Computed values

r2SCAN+SOC predicts that trigonal intermetallic NiCu$_3$Ag$_2$ [P-3m1, #164] has a calculated band gap of 0.00 eV.
PET-OMat-S (machine-learned potential) predicts that orthorhombic V$_3$NbC$_2$N$_2$ [Pmm2, #25] has a bulk modulus of 313 GPa.
HSE06 hybrid DFT predicts that tetragonal Li$_4$SrN$_2$ (lithium strontium nitride) [I4$_1$/amd, #141] has a calculated band gap of 1.92 eV.
r2SCAN+D3(BJ)-ATM gives tetragonal BaZrO$_3$ (barium zirconium oxide) [I4/mcm, #140] a formation energy of -3.64 eV per atom. When BaZrO3 (Pm-3m) is measured, the formation enthalpy is -1779.5 kJ/mol (298 K).